Q: What does r²SCAN give for Na4MnN3 (C2/c)?
A: The mean Na Bader volume is 9.4 Å³, the mean Mn Bader volume is 15.2 Å³ and the mean N Bader volume is 22.3 Å³.

Q: What does r²SCAN give for Y2Pt2BiSb (Pm)?
A: The mean Y Bader volume is 15.7 Å³, the mean Pt Bader volume is 27.6 Å³, the mean Bi Bader volume is 30.9 Å³ and the mean Sb Bader volume is 29.1 Å³.

Q: What does r²SCAN+rVV10 give for diindium triselenide (In2Se3) (P-3m1, #164)?
A: The mean In Bader volume is 17.2 Å³ and the mean Se Bader volume is 31.6 Å³.

Task: estimate the r²SCAN result for CaPd2Al (P63/mmc, #194).
Answer: mean Ca Bader volume 13.8 Å³, mean Pd Bader volume 26.6 Å³ and mean Al Bader volume 10.9 Å³